Task: estimate the PET-MAD-S 1.6 (machine-learned potential) result for HfTeF2 in #123.
Answer: heat of formation -2.67 eV atom⁻¹

Q: What does PET-OMat-S (machine-learned potential) give for NiPtTe2 in #164?
A: The bulk modulus is 103 GPa.

Task: estimate the PBEsol result for Ga6As3PSb2 in #1.
Answer: atomic volume 24.0 Å³/atom

Q: What does r²SCAN+rVV10 give for B2 CoFe in #221 (at 1.5 GPa)?
A: The DOS within ~0.2 eV of EF is 0.355 states/eV per atom, the mean magnitude of the group velocity on the Fermi surface is 6.476 10⁵ m/s, the spin polarization around the Fermi energy is -28.01 % and the largest on-site spin moment is 3.020 μ_B.
In experiments on CoFe (CuZn type, Pm-3m) at ambient pressure, the ordered moment is 3 μB (for Fe, ordered state).

Task: estimate the PBE+D3 result for NaCl-type cadmium(II) telluride.
Answer: DOS within ~0.2 eV of EF 0.454 states/eV per atom and mean magnitude of the group velocity on the Fermi surface 5.397 10⁵ m/s

Q: What does r2SCAN give for a two-dimensional crystal of ordered GaSe0.5S0.5 (+1% biaxial strain in its plane) (remark: doubtful)?
A: The electron affinity χ is 3.65 eV.

Q: What does PBE give for NaLiTaNbO6 in C2?
A: The ρ_calc is 4.964 g/cm3, the average nearest-neighbor distance is 2.004 Å, the unit-cell edge length a is 5.179 Å, the unit cell dimension b is 9.744 Å, the lattice parameter c is 5.373 Å and the β (conventional cell) is 99.45 deg.

Task: estimate the HSE06@PBE result for ordered Si0.75Ge0.25O2 in #123.
Answer: calculated smallest valence-to-conduction band gap at the same k-point 2.263 eV